First-principles data

r2SCAN+rVV10 run on otherwise H-saturated Si(110) surface, band of the Si-H stretch of SiH bonded to three Si (4 modes per cell) at the reacting site after the step SiHCl3(g) → SiCl3* + H* (at two bonded surface atoms (bare Si and bare Si)), 1.3 nm² supercell (remark: not checked against measurements; this method's intensities are noisy on Si and Ge, and weak ones by twofold or more; the product may have lower forms) finished: infrared intensity (per cell, field normal to the surface) = 19 km/mol
DFT-PBEsol run on α-cristobalite SiO₂(101) with a single-silanol density of 4.9 nm⁻², band of the twist of CH2 bonded to two C (one mode per cell) at the reacting site after the step O-H* + Si(nPr)Cl3 → O-Si(nPr)Cl2* + HCl, 1.6 nm² supercell (remark: not checked against measurements; the product may have lower forms; rough, from few k-points) finished: infrared intensity (per cell, summed over both in-plane directions) = 0.3 km/mol